formula  symmetry  method  θ<sub>D</sub>^el [K]
tetragonal AuInI<sub>4</sub>  I-4, No. 82  PBEsol  92.48